{"compound": "amorphous gallium-zinc oxide (5:1 Ga:Zn)", "system": "Ga atom (bonded to 4 O; 2.32 Å from the defect) at interstitial H (charge +1; as a hydroxyl; nearest metals Ga at 2.3 Å, Ga at 2.4 Å, Ga at 2.7 Å, Ga at 2.9 Å and Ga at 3.0 Å)", "method": "r2SCAN meta-GGA", "remark": "such values missed their lab check; a learned potential made the glass", "quadrupole coupling C_Q of ⁷¹Ga [MHz]": 18.6, "field-gradient asymmetry η": 0.71}
{"compound": "amorphous Zn2SiO4", "system": "reaction Si-O + CH3OH → Si-OCH3 + H-O of one molecule with one Si-O bond, at one 1.65 Å bond picked as typical, with the attacked Si bonded to 4 O, and the leaving O to 1 Si and 2 Zn at angles of 90° and 161° to the bond", "method": "r2SCAN+rVV10", "remark": "a learned potential made the glass; other bonds change too; the attacked bond doesn't fully break; includes a lasting rearrangement of the glass", "zero-point correction to the transition-state energy (relative to the free gas and the empty glass) [eV]": 0.02, "zero-point correction to the reaction energy (from the free gas and the empty glass) [eV]": 0.12}
{"compound": "In-Ga-Zn oxide (amorphous, 2:1:3 metal atomic ratio)", "system": "In atom (bonded to 6 O; to 5 O without the defect; 3.39 Å from the defect) at an O vacancy (charge +2; the missing O was bonded to 1 Ga and 2 Zn; nearest metals Zn at 2.0 Å, Ga at 2.4 Å, Zn at 2.7 Å, Zn at 2.8 Å and Ga at 3.3 Å)", "method": "r2SCAN meta-GGA", "remark": "not checked against measurements; a learned potential made the glass; includes a lasting rearrangement of the glass; without the cell's charged background, about 0.2 eV higher per unit of positive charge; with the core hole its sign may differ", "initial-state In 1s binding-energy shift (relative to its element's mean in the defect-free film) [eV]": -0.26, "initial-state In 1s binding-energy shift (relative to the same atom without the defect) [eV]": -0.33}
{"compound": "amorphous In-Zn oxide (In:Zn = 1:3)", "system": "O atom (bonded to 3 Zn at 1.90 to 1.94 Å), defect-free, quenched sample 5", "method": "LAK on r2SCAN geometries", "remark": "such values missed their lab check; a learned potential made the glass", "quadrupole coupling C_Q of ¹⁷O [MHz]": 3.31}
{"compound": "Cr at the Σ3 (112)[1-10] symmetric tilt grain boundary in fcc Cu", "system": "one solute atom per 0.63 nm²", "method": "RPBE", "remark": "the same calculation in r2SCAN missed its lab check", "segregation energy from a substitutional site in bulk Cu (negative if bound) (most stable site) [eV]": -0.11}
{"compound": "aluminium nitride", "system": "Ga-Hf pair (Ga_Al–Hf_Al), in its lowest form at each charge", "method": "r2SCAN meta-GGA", "remark": "not checked against measurements", "lowest principal value of the elastic dipole (positive if it expands the crystal) (charge +1, Fermi level at the valence band top) [eV]": 11.1, "middle principal value of the elastic dipole (positive if it expands the crystal) (charge +1, Fermi level at the valence band top) [eV]": 11.3, "highest principal value of the elastic dipole (positive if it expands the crystal) (charge +1, Fermi level at the valence band top) [eV]": 15.8}
{"compound": "solid C6H20N4Si (SMILES CN(C)N[Si](C)(C)NN(C)C)", "system": "molecular crystal, space group P-1, 2 formula units per primitive cell", "method": "r2SCAN+rVV10//rev-vdW-DF2", "remark": "the same calculation in rev-vdW-DF2 missed its lab check on differences between like compounds; melting and decomposition are ignored", "log10 of the vapor pressure in Pa (-25 °C)": -1.4, "log10 of the vapor pressure in Pa (25 °C)": 1.8}
{"compound": "the aqueous cleavage of the Si-N bond of Si(OH)3-NH2 (a cluster model of silicon nitride) by HF2⁻", "system": "4 further explicit waters, etchant at 1 mol/L, associative path", "method": "r2SCAN-D4/SMD//B3LYP-D4", "remark": "this method missed its lab check", "Gibbs energy of the reactant complex relative to the separated reactants (25 °C) [kJ/mol]": -10.7, "Gibbs energy of the first transition state relative to the separated reactants (Si-F forms, 25 °C) [kJ/mol]": 10.5, "Gibbs energy of the intermediate relative to the separated reactants (adduct, 25 °C) [kJ/mol]": -40.8, "Gibbs energy of the second transition state relative to the separated reactants (Si-N breaks, 25 °C) [kJ/mol]": -23.7, "Gibbs energy of the product complex relative to the separated reactants (25 °C) [kJ/mol]": -50.2}